gaseous GeH(OMe)2, name: hydridodimethoxogermanium; binary-encounter-Bethe (BEB) theory on G0W0 levels//ωB97X-D3(BJ) (remark: not checked against measurements); total ionisation cross section σ_ion for 70 eV electrons: 13.4 Å²; total ionisation cross section σ_ion for 100 eV electrons: 13.2 Å²; total ionisation cross section σ_ion for 200 eV electrons: 10.6 Å²; total ionisation cross section σ_ion for 500 eV electrons: 6.29 Å²; total ionisation cross section σ_ion for 1000 eV electrons: 3.83 Å²
baddeleyite-type hafnium oxide, Al_Hf-Li_i, charge 0, atom: Li with 5 O at 1.89 to 2.07 Å, 1 Al at 2.37 Å and 1 Hf at 2.72 Å, part of the defect; r²SCAN; ground-state Bader charge of Li: 0.83 e
(0001) surface of β-Si3N4 bearing 6.0 NH2 and 6.0 NH per square nanometer, band of the C-C stretch of CH2 bonded to two C (mixed with the bend of CH bonded to two C and Ru; C-C stretch of CH bonded to two C and Ru; one mode per cell) at the reacting site after the step Ru(chd)(CO)3 → Ru(chd)(CO)2* + CO (chd = 1,3-cyclohexadiene), in-plane cell area of 1.5 nm²; rev-vdW-DF2 (remark: the product may have lower forms); ⟨d⟩ of the stretching bonds: 1.516 Å
HfZrO4 (space group Pc), C on O's site next to F on O's site, polar orthorhombic phase, Hf and Zr in alternate (001) planes, charge 0, spin 1/2, on the O site with 1 Hf and 2 Zr at a mean 2.11 Å and the O site with 2 Hf and 2 Zr at a mean 2.19 Å, about C1 symmetry, nucleus: Zr with 6 O at 2.04 to 2.32 Å and 1 C at 2.22 Å, 2.22 Å from the atom with the most spin; PBEsol on HSE06 geometries (remark: this charge is never the stable one); ⁹¹Zr quadrupole coupling constant CQ: -20.7 MHz; net unpaired spin inside the atomic Voronoi polyhedron: 0.062 electrons
TaSi2 (space group P6222), P trapped at a vacancy of Ta; r²SCAN (remark: not checked against measurements); log10 of the vacancy concentration per host atom required to trap 50% of the P at 100 °C: -39.8; log10 of the vacancy concentration per host atom required to trap 50% of the P at 400 °C: -22.7; log10 of the vacancy concentration per host atom required to trap 50% of the P at 800 °C: -14.8
aqueous-phase Si–N bond breaking by H3PO4 in silicon nitride modeled by the SiF3-NHSi(OH)3 cluster, microsolvated by 3 extra waters, 1 mol/L etchant, associative route; PBE0-D3(BJ)/SMD//B3LYP-D4 (remark: this method missed its lab check; the vibrations don't confirm a saddle); free energy of the Si–O bond-forming transition state TS1 relative to the isolated reactants at 25 °C: 21.6 kJ/mol
amorphous ternary oxide containing indium and gallium in a mole ratio of 1 to 1, O atom (bonded to 1 In and 2 Ga; 3.50 Å from the defect) at interstitial H (charge +1; as a hydroxyl; nearest metals Ga at 2.4 Å, Ga at 2.7 Å, In at 2.8 Å, In at 2.8 Å and In at 2.8 Å); r²SCAN (remark: not checked against measurements; a learned potential made the glass; without the cell's charged background, about 0.2 eV higher per unit of positive charge; with the core hole its sign may differ); O 1s binding energy shift in the initial-state approximation, relative to the O mean in the pristine film: 0.27 eV; defect-induced initial-state shift in the O 1s binding energy of the same atom: 0.07 eV
bare anatase TiO2(101), surface Ti atom (bonded to 5 O and H; 0.8 Å below the adsorbate-free surface's top heavy atom) beside intact adsorbed SiHMe3, coverage 0.86 per nm²; PBEsol ΔSCF on r2SCAN+rVV10 geometries (remark: its lab check passed, but had no case like this; less sure for a transition metal in a compound); ΔBE(Ti 2p3/2) vs. the substrate peak: -0.12 eV
amorphous phase of In-Ga-Zn-O with 2:3:1 cation stoichiometry, In atom (bonded to 5 O; 3.28 Å from the defect) at an O vacancy (charge 0; the missing O was bonded to 1 In, 1 Ga and 1 Zn; nearest metals In at 1.8 Å, Ga at 2.0 Å, Zn at 2.2 Å, In at 3.3 Å and In at 3.5 Å); LAK on r2SCAN geometries (remark: such values missed their lab check, which had only other elements; a learned potential made the glass; includes a lasting rearrangement of the glass; the sign means little, as η is near 1); ¹¹⁵In quadrupolar coupling constant C_Q: -129 MHz
product complex of the gas-phase ligand exchange SiH2I2 + Al(N(CH3)2)3 → SiHI2N(CH3)2 + AlH(N(CH3)2)2, in the singlet electronic state; ωB97X-D3(BJ); Al–H distance (bond formed in the reaction): 1.58 Å; Mayer bond order of the Al–H bond formed in the reaction: 1.01
fluorine-terminated rutile SnO2(110) at 9.3 F nm⁻², reaction Sn* + 4 F* + TMEDA(g) → Sn vacancy + SnF4(TMEDA)(g) (TMEDA = tetramethylethylenediamine) at a top Sn atom (originally bonded to 5 O and 1 F), surface area of 1.29 nm² per cell; r2SCAN+rVV10 (remark: not checked against measurements; sensitive to the slab's thickness); overall reaction energy, normalised to the number of atoms removed: 3.24 eV
amorphous In-Ga oxide (In:Ga = 2:1), O atom (bonded to 3 In and 1 Ga; 2.89 Å from the defect) at an O vacancy holding one H (charge -1; as H on metal; the missing O was bonded to 4 In; nearest metals In at 2.1 Å, In at 2.2 Å, In at 2.3 Å, In at 2.4 Å and Ga at 2.7 Å); LAK on r2SCAN geometries (remark: such values missed their lab check; a learned potential made the glass; it may ionize in a larger cell; metals trap two of the electrons, and in HSE06 such forms are almost never as stable as charge +1); C_Q (e²qQ/h) of ¹⁷O: -2.46 MHz
α-cristobalite SiO2(101) surface with 4.9 single silanol groups per nm², band of the symmetric Hf-N stretch of N bonded to two C and Hf (mixed with the rock of CH3 bonded to N; symmetric N-C stretch of CH3 bonded to N; one mode per cell) at the reacting site after the step Mg-O-H* + Hf(NMe2)4 → Mg-O-Hf(NMe2)3* + HNMe2 (earlier: MgCp2 binds at O-H and loses Cp as CpH, then H2O replaces the grafted group's Cp with OH, releasing CpH), in-plane cell area of 1.6 nm²; GGA-PBEsol (remark: such values missed their lab check in r2SCAN+rVV10; the product may have lower forms); vibrational frequency in the harmonic approximation: 519 1/cm
γ-InSe (R3m) with Cd on 6.25% of the In sites (1.1×10²¹ cm⁻³), bulk layered crystal, periodic array of neutral dopants, site beside 3 Se and 1 In (in its layer's lower half, along z), at the undoped r2SCAN+rVV10 lattice, site symmetry 3m, no spin-orbit coupling; LAK on r2SCAN+rVV10 geometries (remark: not checked against measurements; another form is close in energy, and other methods may prefer it); Fermi level position below the VBM in a rigid-band model of the undoped host with the same number of holes: 0.462 eV; rigid-band density of states at the Fermi level of the undoped host at the same hole concentration: 4.1e+21 per eV per cm³
hafnon (hafnium silicate), B_Si-F_O, charge +1, spin 1/2, about Cs symmetry, nucleus: Hf with 8 O at 2.04 to 2.38 Å, 2.38 Å from the atom with the most spin; PBEsol on HSE06 geometries (remark: the isotropic part lacks core polarization); isotropic hyperfine coupling constant of ¹⁷⁷Hf: -6.45 MHz; ¹⁷⁷Hf anisotropic hyperfine parameter b (A∥ = a + 2b): -0.32 MHz
cubic yttrium oxide, N_O-Si_Y, charge state +3, C1 symmetry; PBEsol at r2SCAN's lattice; N–O bond length at the defect: 1.389 Å; interatomic distance d_Si–O from the defect Si, averaged over 3 adjacent O atoms: 1.662 Å
β-gallium oxide, In_Ga-Li_Ga, charge -1, spin 1/2, on the Ga site with 4 O at a mean 1.84 Å and the Ga site with 6 O at a mean 2.00 Å, about C1 symmetry, nucleus: Ga with 4 O at 1.78 to 1.88 Å, 3.23 Å from the atom with the most spin; PBEsol on HSE06 geometries (remark: the sign means little, as η is near 1); CQ(⁶⁹Ga): 21.6 MHz
ligand-exchange pathway from Ta(CH3)3Cl2 + GeH4 to TaH(CH3)3Cl + GeH3Cl in the gas phase; PW6B95-D3(BJ)//ωB97X-D3(BJ) (remark: not checked against measurements); ΔrH(298 K): 117.9 kJ/mol
half a monolayer of O in threefold-hollow sites on W(110), 2×1, band of the Hf-Cl stretch of Cl bonded to Hf (one mode per cell) at the reacting site after the step HfCl4 → HfCl3* + Cl*, in-plane cell area of 1.1 nm²; rev-vdW-DF2 (remark: the product may have lower forms); ⟨d⟩ of the stretching bonds: 2.338 Å
amorphous ternary oxide containing gallium and zinc in a mole ratio of 1 to 2, Zn atom (bonded to 4 O at 1.89 to 2.04 Å), pristine, quenched model 6; HSE06 on r2SCAN geometries (remark: such values missed their lab check; a learned potential made the glass); ⁶⁷Zn quadrupole coupling C_Q (eQV_zz/h): -21.4 MHz
the reaction HCHO* → HCO* + H* on Rh(111) precovered with 1.9 (EtCp) per nm², 1.57 nm² cell; harmonic transition-state theory on rev-vdW-DF2 (remark: this method missed its lab check on clean surfaces' barriers); log10 of the rate constant of the forward reaction in s⁻¹ at 200 °C: 12.8; log10 of the rate constant of the forward reaction in s⁻¹ at 300 °C: 12.8; log10 of the rate constant of the forward reaction in s⁻¹ at 400 °C: 12.8; base-10 logarithm of the per-site reverse rate constant in s⁻¹ at 300 °C and unit coverages: 6.1
antipolar orthorhombic (Pbca) ZrO2 with Al on 12.5% of the cation sites and compensating vacancies on 3.12% of the O sites, with the dopants clustered on neighbouring sites, stress-free, Zr28Al4O62 cell; GGA-PBEsol (remark: not checked against measurements); short lattice constant of the pseudocubic cell: 4.979 Å; intermediate pseudocubic lattice constant: 5.006 Å; pseudocubic long-axis length: 5.212 Å
reaction C2H6* → 2 CH3* on Al/Cu-terminated θ-CuAl2(101); optB88-vdW//rev-vdW-DF2 (remark: the same calculation in rev-vdW-DF2 missed its lab check); forward activation barrier from the adsorbed reactant: 2.41 eV; ETS relative to the gas-phase reactant: 2.15 eV
clean Ru(0001), band of the C-C stretch of CH3 bonded to C (mixed with the rock of CH3 bonded to C; symmetric N-C stretch of CH bonded to two C and N; the 2nd highest in wavenumber of 4 such; one mode per cell) at the reacting site after the step SiH3(NiPr2) → SiH3* + NiPr2*, in-plane cell area of 1.0 nm²; rev-vdW-DF2 (remark: such values missed their lab check in r2SCAN+rVV10; the product may have lower forms); vibrational frequency in the harmonic approximation: 901 1/cm
gallium nitride, Cd_Ga-In_Ga, charge state 0, total spin 1/2, point group approx. Cs; HSE; summed spin population Σρ(Cd): 0.04 electrons; summed spin population Σρ(Ga): -0.03 electrons; summed spin population Σρ(In): 0.00 electrons; summed spin population Σρ(N): 0.99 electrons
hydroxylated m-ZrO2(-111) with 4.5 bridging OH/nm², band of the O-H stretch of hydrogen-bonded OH bonded to two Zr (one mode per cell) at the reacting site before the step O-H* + O-HfCl3* → (O)2HfCl2* + HCl (earlier: HfCl4 binds at O-H and loses Cl as HCl), in-plane cell area of 1.3 nm²; GGA-PBEsol (remark: not checked against measurements); integrated IR absorption intensity per cell, polarised along the surface normal: 59 km/mol
SiH3CH3/IrSi(011) (b < a < c setting, Si-terminated) with 7.6 Si/nm² preadsorbed, in-plane cell area 1.57 nm²; rev-vdW-DF2; Bader charge on the adsorbate (net): -0.03 e; adsorption-induced work function change: -0.10 eV; wavenumber of the stiffest harmonic adsorbate mode: 3020 1/cm
rhombohedral PZT 50/50 (space group R3m, No. 160), Pd_Ti; r2SCAN with HSE06 band edges; q_max (stable charge states): 0.00 e; lowest charge state that is stable: -4 e
cubic boron arsenide (space group F-43m, No. 216), Ge_B substitutional defect at a 30° Shockley partial with B core, Burgers vector 1/6⟨112⟩, line along ⟨110⟩, glide plane (111), core structure: glide set, with its core atoms paired along the line, one defect per 13.5 Å of line; dielectric-dependent r2SCAN hybrid on r2SCAN geometries (remark: the same calculation in r2SCAN missed its lab check in Si; includes the potential of a charged line, which depends on the cell); defect–dislocation interaction energy at defect charge q = +1, with attraction counted as positive: 1.00 eV
amorphous In-Ga-Zn oxide (In:Ga:Zn = 2:1:1), O atom (neighbours Ga at 1.85 Å (which has 5 O), Zn at 1.90 Å (4 O), In at 2.21 Å (6 O)), defect-free, quenched sample 8, 1 eV broadening, energy scale calibrated to ZnO's measured peak; r2SCAN with half a core hole (remark: not checked against measurements; a learned potential made the glass); absorption cross-section at the only O K-edge peak: 1.18 Mb
Si0.5Ge0.5(100)-(2×1) with one Cl per dimer atom, etch step (*Ge)2(*GeCl)SiCl + Cl(g) → (*Ge)2SiCl2 + *GeCl• (Cl• breaking the Si-Ge dimer bond, from the Si side), starting geometry around one Si atom: Si-Cl bond of 2.04 Å, Si-Ge bonds of 2.38, 2.39 and 2.46 Å, in a cell of 1.22 nm²; HSE06-D3(BJ)//r2SCAN+rVV10 with a ωB97M-V cluster correction (remark: not checked against measurements; one random arrangement of the alloy; without the halogen atom's spin-orbit coupling); pre-reaction adsorption energy, negative for a bound state: -0.11 eV; energy of the product relative to the separated reactants: -1.93 eV
amorphous ternary oxide containing indium and gallium in a mole ratio of 1 to 2, In atom (with a share of the trapped electrons; neighbours O at 2.09, 2.22, 2.28 and 2.32 Å; nearest metal In at 2.69 Å; 5.01 Å from the defect) at interstitial H (charge -1; as a hydroxyl; nearest metals Ga at 2.4 Å, Ga at 2.6 Å, In at 2.7 Å, Ga at 2.9 Å and In at 2.9 Å); HSE06 on r2SCAN geometries (remark: such values missed their lab check, which had only other elements; a learned potential made the glass; metals trap two of the electrons, and in HSE06 such forms are almost never as stable as charge +1; includes a lasting rearrangement of the glass); ¹¹⁵In quadrupolar coupling constant C_Q: -383 MHz; ηQ: 0.43